DFT results

r²SCAN gives barium chromium telluride (BaCr₂Te₄) in P2₁/m, monoclinic (remark: the magnetic order is undecided) a net spin moment of 0.86 μB/atom.